DFT results

transition-state theory with Eckart tunneling on ωB97M-V//ωB97X-D3(BJ) run on the gas-phase abstraction Rh(EtCp)(chd) + OH → Rh(cyclo[C(CHCH3)CHCHCHCH])(chd) + H2O, chd: 1,3-cyclohexadiene (remark: not checked against measurements; a lower saddle may exist; overstated, as the saddle lies below the reactants) finished: log10 of the rate constant in cm³ molecule⁻¹ s⁻¹ (100 °C, high-pressure limit) = -12.5, log10 of the rate constant in cm³ molecule⁻¹ s⁻¹ (200 °C, high-pressure limit) = -12.5, log10 of the rate constant in cm³ molecule⁻¹ s⁻¹ (300 °C, high-pressure limit) = -12.6, log10 of the rate constant in cm³ molecule⁻¹ s⁻¹ (400 °C, high-pressure limit) = -12.6
DFT-r2SCAN run on amorphous In-Ga-Zn oxide (In:Ga:Zn = 1:1:2), Ga atom (bonded to 4 O; 3.99 Å from the defect) at interstitial H (charge -1; as a hydroxyl; nearest metals Zn at 2.4 Å, Zn at 2.4 Å, Zn at 2.5 Å, Zn at 2.8 Å and In at 2.9 Å) (remark: such values missed their lab check; a learned potential made the glass; it may ionize in a larger cell; metals trap two of the electrons, and in HSE06 such forms are almost never as stable as charge +1; includes a lasting rearrangement of the glass) finished: quadrupole coupling C_Q of ⁷¹Ga = -11.4 MHz, field-gradient asymmetry η = 0.77
DFT-r2SCAN run on an extra He atom in amorphous WSi2, in one cell, at the highest saddle of the easiest endless path, with nearby atoms Si 1.68, Si 2.10, W 2.92 Å away (remark: a learned potential made the glass) finished: imaginary vibrational frequency of He in the fixed host (lowest of three modes) = 227 cm⁻¹, vibrational frequency of He in the fixed host (middle of three modes) = 430 cm⁻¹, vibrational frequency of He in the fixed host (highest of three modes) = 853 cm⁻¹
optB88-vdW//rev-vdW-DF2 run on reaction Ni(tmeda)Cl2* + Si* → Ni(tmeda)Cl* + SiCl* on Ni/Si-terminated NiSi(111) precovered with 2.6 Si per nm², 1.54 nm² cell, tmeda: tetramethylethylenediamine (remark: the same calculation in rev-vdW-DF2 missed its lab check on clean surfaces' barriers; an adsorbed state may be short-lived; further bonds break past the saddle) finished: activation barrier from the separately adsorbed reactants = 0.48 eV
ωB97M-V//ωB97X-D3(BJ) run on gas-phase dissociation Si(OMe)3(Me-amd)⁻ → Si(OMe)3⁻ + Me-amd, Me-amd: N,N'-dimethylacetamidinato (remark: not checked against measurements; the ion is at best metastable; a dipole-bound anion wouldn't show in this basis) finished: dissociation energy at 0 K = 2.39 eV
BEEF-vdW + harmonic transition-state theory on rescaled rev-vdW-DF2 geometries and vibrations run on diffusion of subsurface N toward the Cu(110) surface, 1.8 N nm⁻², initial state: lowest-energy site 2.15–4.3 Å deep, final state: lowest-energy site ≤ 2.15 Å deep (remark: the same calculation in rev-vdW-DF2 missed its lab check; a whole plane shifted sideways, so it may depend on the slab's size) finished: log10 of the rate constant in s⁻¹ (200 °C) = 6.5, log10 of the rate constant in s⁻¹ (300 °C) = 7.7, log10 of the rate constant in s⁻¹ (400 °C) = 8.5
r2SCAN+rVV10 run on clean W(110) surface, surface W atom (bonded to 10 W, and to N and Sn of the adsorbate; 0.2 Å above the adsorbate-free surface's top heavy atom; one of 2 alike) beside intact adsorbed Sn(NMe2)4, θ = 0.88 nm⁻² (remark: at best metastable, as a reacted form is lower) finished: shortest bond length W-W = 2.73 Å, longest bond length W-W = 3.33 Å, bond length W-N (to the adsorbate) = 2.23 Å, bond length W-Sn (to the adsorbate) = 2.94 Å
rev-vdW-DF2 run on CF(ads) on O-precovered Ru(0001) with an O areal density of 9.8 × 10^14 cm⁻², A = 1.02 nm² finished: net Bader charge on the adsorbate = -0.34 e, work function change on adsorption = -0.06 eV, highest harmonic wavenumber of the adsorbate = 1232 cm-1